Zn₂CdBeTe₄ (space group #160) / DFT-PBEsol / atomic volume 27.9 A^3/atom
GaAlSSe₂ (space group #9) / PBEsol+D3(BJ) (remark: doubtful: it includes the strain energy of another functional's geometry) / ΔH_mix relative to Ga₂SSe₂ (I41md) and Al₂SSe₂ (I41md) 3.171 meV per atom